Within WC, CdI2-type platinum(IV) oxide is found to have a hole conductivity effective mass (directional harmonic mean) of 2.302 m_e.
Fe2PtNi(110) in Pmmm (d_slab = 8.5 Å) was studied in PBEsol, where its electronic DOS in a window of about ±0.2 eV centered on the Fermi energy equals 0.882 states/eV per atom, its DOS spin polarization near E_F equals -57.85 % and its maximum local spin moment equals 2.862 Bohr magnetons.